Crystal; System; Functional; Remark; ΔE_mix vs. isostructural 2D MoSTe and 2D WSTe [meV atom⁻¹]
Mo2WS3Te3; two-dimensional structure; DFT-HSE06; doubtful: it includes the strain energy of another functional's geometry; -3.176